First-principles data

When Zr4Ni3PdBi4 (#42) is calculated with SevenNet-0 (machine-learned potential) (remark: doubtful: it includes the strain energy of another functional's geometry), the formation energy is -0.31 eV/atom.

When the (11-20) facet of KIrSe2 (#166) (film thickness 5.8 Å) is calculated with DFT (PBEsol), the work function is 3.44 eV.